We ran AM05 on CoCN2 in P63/mmc and found that its density of electronic states g(E) within roughly 0.4 eV on either side of the Fermi level is 0.449 states/eV per atom.